First-principles data

- Cu2SrSnSe4 (I-42m), at 4 GPa: r2SCAN volume 23 Å³ per atom